rutile TiO2 with 1 Al for Ti and 1 Ta for Ti in 8 formula units, lowest arrangement found, (001) film at -2% biaxial strain, space group Cm, the ideal rutile cell's axes a ≤ b, single domain at 0 K and fixed strain / DFT-PBEsol (remark: the same calculation in r2SCAN+rVV10 missed its lab check; the cell is polar, so this may be a frozen ferroelectric's response; undoped rutile TiO2 comes out much too soft) / out-of-plane εr between E = −1 and +1 MV/cm 101 / P_ind normal to the film (E = 1 MV/cm, stiffer sense) 8.79 μC/cm2 / energy stored per unit volume at a through-thickness field of 1 MV/cm of the stiffer polarity 4.36 J/cm³
Ruddlesden-Popper Sr3Zr2O7, (001) film at -2% biaxial strain, space group Cmc21, the ideal Ruddlesden-Popper cell's axes a ≤ b, single domain at 0 K and fixed strain / DFT-PBEsol (remark: not checked against measurements) / out-of-plane εr between E = −1 and +1 MV/cm 20.5 / induced polarization along the film normal at E = 1 MV/cm 1.73 μC/cm2 / stored energy density U (E = 1 MV/cm, out of plane) 0.87 J/cm³
anatase TiO2 with 1 Al for Ti and 1 P for Ti in 8 formula units, lowest arrangement found, stress-free, space group P1, the ideal anatase cell's axes a ≤ b, single domain at 0 K and fixed strain / r2SCAN+rVV10 with PBEsol's Born charges and ε∞ (remark: this method missed its lab check; the cell is polar, so this may be a frozen ferroelectric's response) / secant permittivity along b between ±1 MV/cm 41.4 / induced polarisation along the b axis at 1 MV/cm, in the stiffer sense 3.58 μC/cm2 / energy storage density at 1 MV/cm along b, in the stiffer direction 1.78 J/cm³ / induced polarization ΔP at E = 1 MV/cm in the more polarizable sense of b 3.58 μC/cm2 / stored energy density at 1 MV/cm along the b axis for the softer field polarity 1.79 J/cm³
rutile TiO2 with 1 Ti replaced by Si in a supercell of 8 formula units, stress-free, space group C2/m, the ideal rutile cell's axes a ≤ b, single domain at 0 K and fixed strain / r2SCAN+rVV10 with PBEsol's Born charges and ε∞ (remark: this method missed its lab check; undoped rutile TiO2 comes out much too soft) / secant permittivity along c between ±1 MV/cm 115 / ΔPc at 1 MV/cm 10.09 μC/cm2 / stored energy density U under an electric field of 1 MV/cm along c 4.96 J/cm³